Computed values

Crystal, Symmetry, System, Functional, Remark, Result
FeAc₂N₃, Immm, "O_N center (next to 2 Fe), 1 out of 18", DFT (PBEsol), doubtful, net spin magnetic moment per cell 0.002 Bohr magnetons; maximum spin magnetic moment on a single atom 2.035 Bohr magnetons
Cu₂CaO₄, Pmna, "Cd_Cu center, 1 out of 8", DFT (PBEsol), -, net spin magnetic moment per cell 1 Bohr magnetons; maximum spin magnetic moment on a single atom 0.191 Bohr magnetons
WZn₂MnO₆, R3, "Bi_Mn center, 1 out of 4", DFT (PBEsol), "not the ground state; doubtful: the moment doesn't fit the electron count, so bands are partly filled on this k-mesh", net spin magnetic moment per cell 14.15 Bohr magnetons; maximum spin magnetic moment on a single atom 4.038 Bohr magnetons
beta-silicon nitride, P6₃/m, "Nb_Si center, doped with 8.33% niobium", r2SCAN+rVV10, -, net spin magnetic moment per cell 1 Bohr magnetons
K2TeI4, I4/mmm, "neutral I vacancy, 28-atom cell", DFT-LDA, -, net spin magnetic moment per cell 1 Bohr magnetons; maximum spin magnetic moment on a single atom 0.269 Bohr magnetons
beta-NiB₄O₇, -, "Al_B center (site 2 of 2), 1 out of 16", r2SCAN meta-GGA, -, net spin magnetic moment per cell 8 Bohr magnetons; maximum spin magnetic moment on a single atom 1.708 Bohr magnetons
In6TeS2Se3, P3m1, "P substituting for S (site 1 of 2), 25% P", r2SCAN+D4, doubtful, net spin magnetic moment per cell 0.163 Bohr magnetons; maximum spin magnetic moment on a single atom 0.062 Bohr magnetons
RhMgF₆, R3̄, "Bi_Rh center, 1 out of 4", r2SCAN meta-GGA, doubtful, net spin magnetic moment per cell 2 Bohr magnetons
Y2MnSnO6, R3, "neutral Sn vacancy, 40-atom cell", r2SCAN meta-GGA, -, net spin magnetic moment per cell 16 Bohr magnetons; maximum spin magnetic moment on a single atom 4.082 Bohr magnetons
Cs₃TeO₄F, P4̄3m, "V_Te (q = 0) center, periodic cell with 36 atoms", r2SCAN meta-GGA, -, net spin magnetic moment per cell 6 Bohr magnetons; maximum spin magnetic moment on a single atom 1.433 Bohr magnetons
ZnTeMoO₆, P2₁2₁2, "Ta_Mo center, 1 out of 4", r2SCAN+rVV10, -, net spin magnetic moment per cell 1 Bohr magnetons; maximum spin magnetic moment on a single atom 0.196 Bohr magnetons
SnMnAg₂S₄, I4̄, "Pb_Sn center, 1 out of 4", DFT (PBEsol), -, net spin magnetic moment per cell 0.000 Bohr magnetons; maximum spin magnetic moment on a single atom 3.878 Bohr magnetons
RbPS₃, Immm, "S_P (q = 0) center, periodic cell with 40 atoms", DFT (PBEsol), -, net spin magnetic moment per cell 1 Bohr magnetons; maximum spin magnetic moment on a single atom 0.182 Bohr magnetons
MnCaSrO₄, I4mm, "V_Sr (q = 0) center, periodic cell with 28 atoms", r2SCAN+rVV10, -, net spin magnetic moment per cell 0.050 Bohr magnetons; maximum spin magnetic moment on a single atom 2.464 Bohr magnetons
PtSnS₄, P3̄m1, "Snᵢ (q = 0) center, periodic cell with 36 atoms", DFT-LDA, -, net spin magnetic moment per cell 0.001 Bohr magnetons; maximum spin magnetic moment on a single atom 0.000 Bohr magnetons
Ga₄Mn, Im3̄m, "Pt_Mn center, 1 out of 8", DFT (PBEsol), doubtful, net spin magnetic moment per cell 2.498 Bohr magnetons
ZnBe₃S₂Se₂, Cmm2, "As_S center, 1 out of 8", DFT (PBEsol), "doubtful: the moment doesn't fit the electron count, so bands are partly filled on this k-mesh", net spin magnetic moment per cell 0.630 Bohr magnetons; maximum spin magnetic moment on a single atom 0.138 Bohr magnetons
IrLiK₃O₄, C2/c, "V_Li (q = 0) center, periodic cell with 36 atoms", r2SCAN meta-GGA, -, net spin magnetic moment per cell 11 Bohr magnetons; maximum spin magnetic moment on a single atom 1.371 Bohr magnetons
CsCu3O2, P-3m1, "Zn substituting for Cu, 1 in 18", SOGGA, -, net spin magnetic moment per cell 1.002 Bohr magnetons; maximum spin magnetic moment on a single atom 0.128 Bohr magnetons
iron phosphate, C2, "Si_P center, 1 out of 4", r2SCAN meta-GGA, doubtful, net spin magnetic moment per cell 0.005 Bohr magnetons; maximum spin magnetic moment on a single atom 4.036 Bohr magnetons
ZnPd₆Co, P4/mmm, "Oᵢ (q = 0) center, periodic cell with 32 atoms", HSE06 hybrid DFT, doubtful, net spin magnetic moment per cell 15.94 Bohr magnetons
wurtz-kesterite FeAg₂SiS₄, -, "Bi_Si center, 1 out of 4", DFT-LDA, -, net spin magnetic moment per cell 17 Bohr magnetons; maximum spin magnetic moment on a single atom 3.279 Bohr magnetons
GaCoMo, F4̄3m, "Mn_Co center, 1 out of 8", r2SCAN+rVV10, "doubtful: the moment doesn't fit the electron count, so bands are partly filled on this k-mesh", net spin magnetic moment per cell 0.887 Bohr magnetons; maximum spin magnetic moment on a single atom 1.119 Bohr magnetons
Mn₂GeS₄, Fd3̄m, "Ge_Mn (q = 0) center, periodic cell with 28 atoms", DFT-LDA, doubtful: the result may owe much to the strain of another method's geometry, net spin magnetic moment per cell 30.2 Bohr magnetons; maximum spin magnetic moment on a single atom 3.884 Bohr magnetons